First-principles data

At the optB88-vdW level, the Pd-Pt-Al compound Pd2PtAl3 (space group No. 123) shows a DOS within ~0.2 eV of EF of 0.325 states/eV per atom.
According to HISS, Al4Si (space group I4/m) has a DOS within ~0.2 eV of EF of 0.351 states/eV per atom.